Calculated properties

With r2SCAN, we obtain for Pr4Ni3Ga [Pmm2] an atomic volume of 23 Å^3/atom.

With HSE06, we obtain for Mg2CdSe2S [Cmc21] an atomic volume of 26 Å^3/atom.

Calculations on BiIO3Te [P2_1/c, no. 14] with r2SCAN+rVV10 yield a theoretical Kane energy at the minimum direct band gap of 0.03 eV and a theoretical optical absorption edge minus bandgap of 0.29 eV.

Calculations on CuGaSeTe [I2_12_12_1, no. 24] with r2SCAN yield an atomic volume of 25 Å^3/atom.

With Boltzmann equation in r2SCAN+rVV10, we obtain for Cd4GeSe6 [Cc] a ratio of coherence conductivity κc to total lattice thermal conductivity κL at 300 K (BTE with the r2SCAN functional) of 17.68 %, a ratio of κL in the most conductive direction to that in the least conductive at 300 K (Boltzmann transport, r²SCAN) of 1.17, a r2SCAN BTE phonon thermal conductivity κph in the direction of poorest heat conduction at 300 K of 0.73 W/m-K, a mean relative phonon linewidth at 300 K (BTE, r2SCAN) of 3.00 % and a BTE-calculated mean phonon thermal conductivity κph at 300 K using the r²SCAN functional of 0.81 W/m-K.

With r2SCAN, we obtain for Hf3Ti2Al3 [P63/mcm] a shear modulus of 75 GPa and a modulus of elasticity of 186 GPa.

With r2SCAN, we obtain for NbCoSi [Pnma] a heat of formation of -0.7 eV/atom.

With r2SCAN, we obtain for Hf3ZrO8 [P2] an atomic volume of 12 Å^3/atom.

Calculations on HgGa2Se3 [P21/m] with DD-r2SCANH with spin-orbit coupling yield an Eg^dir − Eg (DD-r2SCANH) of 0.00 eV.

With r2SCAN, we obtain for inverse spinel magnesium gallium oxide(110) [P4_122, no. 91] a surface energy per unit area of 1.4 J/m^2.

Calculations on Ni4ZnZr [F-43m, no. 216] with r2SCAN, from the optical spectrum yield a plasma frequency of the Drude term of 2.98 eV.

Calculations on half-Heusler AuLiSb with r2SCAN yield a total magnetic moment per atom of 0.0 μB/atom.